First-principles data

ordered TaTeSe1.5S1.5 (space group Pm, no. 6) (1 + 1 superlattice) was studied in TASK, where its density of states within about 0.4 eV of the Fermi level equals 0.255 states/eV per atom.